Simulation summary

Task: estimate the r2SCAN result for the (101) surface plane of Hf₄CuGa (P4/mcc) (4.0 Å film).
Answer: work function φ 3.72 eV

Task: estimate the PBEsol result for the (110) surface plane of Fe₃Pd₅ (P4/mmm) (9.6 Å film).
Answer: work function φ 4.83 eV

Q: What does PBEsol give for the (100) surface of Zr2CoGe (P21/m) (10.1 Å film)?
A: The work function φ is 3.41 eV.

Q: What does mBEEF give for the (11-20) surface of HfTa2NbN4 (P3m1) (4.5 Å film)?
A: The work function φ is 4.03 eV.

Task: estimate the PBEsol result for the (100) surface plane of SrRu₂Ge₂ (I4/mmm) (8.6 Å film).
Answer: work function φ 4.00 eV

Task: estimate the SG4 result for the (112̄0) surface plane of VWTaC₃ (P3m1) (4.6 Å film).
Answer: work function φ 4.35 eV

Q: What does r2SCAN give for a (100)-oriented film of dititanium carbide (about 10 Å thick, with Cr for the outermost Ti)?
A: The work function φ is 3.92 eV.

Q: What does TM give for the (100) surface of PtPd6Ag2 (C2/m) (16.6 Å film)?
A: The work function φ is 4.74 eV.

Q: What does HSE06 give for a (100)-oriented film of PtTe₅ (about 10 Å thick, with Se for the outermost Te)?
A: The work function φ is 5.54 eV.

Q: What does HSE06 give for the (110) surface plane of Zr₄FeGa (P4/mcc) (13.7 Å film)?
A: The work function φ is 3.06 eV.

Task: estimate the PBEsol result for the (101̄1) surface plane of TaMo₆ (R3̄m) (7.6 Å film).
Answer: work function φ 4.12 eV

Task: estimate the r2SCAN result for a (112̄0)-oriented film of SrAgCu (about 11 Å thick).
Answer: work function φ 3.11 eV